DFT results

formula & space group & theory & directional harmonic mean hole mass ⟨1/m$_h$*⟩⁻¹ [m_e] \\
\hline
Mg$_2$HgZnS$_4$ & P3m1, no. 156 & LMBJ & 0.653 \\
RbKAg$_2$Se$_2$ & P$\bar{3}$m1, no. 164 & r2SCAN & 0.165 \\